First-principles data

Cu(111)/double-layer graphene coincidence interface containing Ti, interfacial area of 0.66 nm² per solute, 12:13 surface-cell matching, rotated 16.1°, strains of -1.5% and -1.5% applied to the graphene | r²SCAN+rVV10 (remark: not checked against measurements; an idealized interface, with no sites tried inside the graphene) | free-surface segregation energy in copper, solute on the Cu fracture surface, referenced to a bulk substitutional site (negative if bound) -0.02 eV